Calculated properties

crystal; system; functional; remark; result
α-cristobalite SiO2(101) with 4.9 single silanols per nm²; "band of the rock of CH2 bonded to C and N (mixed with the rock of CH3 bonded to C; the highest in wavenumber of 3 such; 2 modes per cell) at the reacting site after the step O-H* + Hf(NEt2)4 → O-Hf(NEt2)3* + HNEt2, 1.6 nm² cell"; DFT (PBEsol); "not checked against measurements; the product may have lower forms; rough, from few k-points"; in-plane infrared intensity Ix + Iy per cell 45 km/mol
(2×1) reconstruction of clean Si(001); "band of the wag of GeH2 bonded to Ge (mixed with the wag of H bonded to Ge and Si; the higher in wavenumber of 2 such; one mode per cell) at the reacting site after the step Ge2H6(g) → Ge2H5* + H* (at the two atoms of one dimer (bare Ge and bare Ge)), simulation cell of 2.4 nm²"; DFT (PBEsol); "not checked against measurements; the product may have lower forms; rough, from few k-points"; in-plane infrared intensity Ix + Iy per cell 210 km/mol
NH2/NH-terminated β-Si3N4(0001) (6.0 NH2 nm⁻², 6.0 NH nm⁻²); band of the Si-C stretch of CH2 bonded to C and Si (2 modes per cell) at the reacting site after the step N-H* + Si(nPr)Cl3 → N-Si(nPr)Cl2* + HCl, simulation cell of 1.5 nm²; rev-vdW-DF2; "not checked against measurements; the product may have lower forms"; per-cell infrared absorption intensity for light polarized normal to the surface 3.5 km/mol